Formula; Functional; Remark; Log10 of the desorption rate constant in s⁻¹ (200 °C); Log10 of the desorption rate constant in s⁻¹ (300 °C); Log10 of the desorption rate constant in s⁻¹ (400 °C)
adsorbed cyclo[C(CH2)CHCHCHCH] on Al-terminated ZrAl3(110) in the D0₂₃ structure; detailed balance with unit sticking on r²SCAN+rVV10//rev-vdW-DF2; the same calculation in rev-vdW-DF2 missed its lab check on binding energies; -4.8; -1.0; 1.6